* InPdTi6 [Pm-3], neutral vacant palladium site, pure-element reservoirs, 32-atom supercell: r²SCAN-L (remark: doubtful: it includes the strain energy of another functional's geometry) ΔEf 4.1 eV
* Ga2SeS [Cm], neutral Se vacancy (site 3 of 3), 36-atom cell, from the pure elements: r²SCAN+D3(BJ) ΔEf 3.0 eV
* CdGe2O7Sn [Imma], neutral vacant oxygen site (site 1 of 4), pure-element reservoirs, 44-atom supercell: SevenNet-l3i5 (machine-learned potential) ΔEf 3.7 eV
* SnGe13C2 [Cm], neutral Ge vacancy (site 13 of 13), 48-atom cell, from the pure elements: rev-vdW-DF2 (remark: doubtful: it includes the strain energy of another functional's geometry) ΔEf -0.3 eV
* Hg5S6Zn [P3m1], neutral vacant sulfur site (site 6 of 6), pure-element reservoirs, 36-atom supercell: BEEF-vdW (remark: doubtful: it includes the strain energy of another functional's geometry) ΔEf 0.5 eV
* Sc4Cu2ZnAl [R-3m], neutral Cu vacancy, 32-atom cell, from the pure elements: N12 (remark: doubtful: it includes the strain energy of another functional's geometry) ΔEf 1.3 eV
* Ga5InP3Sb3 [P1], neutral indium antisite on the antimony site (site 3 of 3), pure-element reservoirs, 24-atom supercell: mBEEF (remark: doubtful: it includes the strain energy of another functional's geometry) ΔEf 1.0 eV
* ordered Cd0.5Zn0.5O [Cmmm], neutral vacant oxygen site (next to 2 Zn), pure-element reservoirs, 32-atom supercell: LDA (remark: doubtful: it includes the strain energy of another functional's geometry) ΔEf 3.8 eV